Co8N (space group Fm-3m), O substituting for N, 1 in 4
functional: DFT-r2SCAN
density of states within about 0.4 eV of the Fermi level: 0.792 states/eV per atom
spin polarisation near the Fermi level: -66.80 %
net spin moment of the cell: 55.09 μB
largest spin moment on one atom: 2.058 μB

Mg15Sc (space group P-6m2)
functional: DFT (LDA)
density of states within about 0.4 eV of the Fermi level: 0.509 states/eV per atom

In2Pt3 (space group P6_3/mmc), cadmium substituting for indium (site 2 of 3), 1 in every 16 substituted
functional: DFT-HSE06
density of states within about 0.4 eV of the Fermi level: 0.201 states/eV per atom

CSc5 (space group R-3m), phosphorus substituting for carbon, 1 in every 4 substituted
functional: DFT-HSE06
density of states within about 0.4 eV of the Fermi level: 0.923 states/eV per atom

Ge3SiSn3 (space group Imm2), neutral silicon self-interstitial, 28 atoms per supercell
functional: DFT-PBEsol
density of states within about 0.4 eV of the Fermi level: 0.208 states/eV per atom

Ag4ScY (space group P4/mmm), zirconium substituting for yttrium, 1 in every 4 substituted
functional: DFT-r2SCAN
density of states within about 0.4 eV of the Fermi level: 0.397 states/eV per atom

A15 Nb3Pt (space group Pm-3n), Al substituting for Nb, 1 in 24
functional: DFT-r2SCAN
density of states within about 0.4 eV of the Fermi level: 0.932 states/eV per atom

Ba3Si4Zn4 (space group Immm), neutral zinc self-interstitial, 33 atoms per supercell
functional: DFT-HSE06
density of states within about 0.4 eV of the Fermi level: 0.211 states/eV per atom

HfS4Sc2 (space group Cmmm), neutral scandium monovacancy, 28 atoms per supercell
functional: r²SCAN+SOC
density of states within about 0.4 eV of the Fermi level: 0.340 states/eV per atom

Ga3PSb2 (space group P3m1), Ge substituting for Ga (next to 1 P and 3 Sb), 16.7% Ge
functional: DFT-PBEsol
density of states within about 0.4 eV of the Fermi level: 0.237 states/eV per atom

AlAs4Ga5N2 (space group Cm)
functional: DFT (LDA)
density of states within about 0.4 eV of the Fermi level: 0.033 states/eV per atom

Ru3CoAl4 (space group P4/mmm), Fe substituting for Co, 1 in 4
functional: DFT-PBEsol
density of states within about 0.4 eV of the Fermi level: 0.748 states/eV per atom